Computed values

Formula  Symmetry  System  measured  Functional  Result
rhombohedral barium niobium phosphide BaNbP₂  R3̄m, No. 166  -  -  GGA-PBEsol  Debye temperature Θ_D from the average sound velocity 364.8 K
R-phase bismuth iron oxide  -  +5.4% shear deformation between [11̄00] and [112̄0]  BiFeO3 (perovskite): saturation moment per atom 0.01 μB (in a saturating field, 5 K, weak ferromagnetism of canted antiferromagnet, epitaxial film, SQUID magnetometry)  HSE  magnetic moment 0.00 μB per atom
Ba3InO  Pm-3m  -  -  WC  enthalpy of formation -1.42 eV/atom
RuB  P-6m2  at 1.5 GPa  -  LDA  average volume per atom 9.7 Å^3/atom